ZrCr2SiC4 (P3m1) by r2SCAN -> ρ 4.850 g/cc, average nearest-neighbor distance 1.932 angstrom, lattice parameter along the a axis 3.266 angstrom, cell parameter along the c axis 10.06 angstrom, average distance from the Zr site to its 4 nearest neighbors 2.146 angstrom
rubidium calcium magnesium antimonide Rb₂CaMgSb₂ (P-4m2) by PBEsol -> Hill-averaged shear modulus G_H 11.98 GPa, VRH Young's modulus 30.23 GPa, elastic stiffness constant C11 43.90 GPa, elastic stiffness constant C12 9.26 GPa, elastic stiffness constant C13 13.25 GPa
beryllium selenide BeSe₂ (C2/m) by HSE03 -> theoretical band-gap energy 0.00 eV
calcium rhodium gallium nitride Ca₂RhGaN (P4/mmm) by PBEsol -> cell volume per atom 18.4 Å³ per atom
Cs2ZrBr5I (I4mm) by PET-MAD-S 1.6 (machine-learned potential) -> E_f -1.98 eV/atom
Cu₂LiPSe₄ (I-42m) by PET-MAD-S 1.6+D3(BJ) (machine-learned potential) (remark: without LO-TO splitting) -> highest Γ-point phonon frequency 384 cm⁻¹
NaICl₂ (C2/c) by r2SCAN+D4 (remark: doubtful) -> hole effective mass m_h* harmonically averaged over directions 1.635 m₀
VAg (Pmma) by MACE-MPA-0 (machine-learned potential) -> cell volume per atom 15.9 Å³ per atom